Crystal  Space group  Functional  Lowest optical phonon at the zone centre (negative if imaginary) [cm⁻¹]
W3Mo5N8  Cm  PET-OMAD-S (machine-learned potential)  -68.15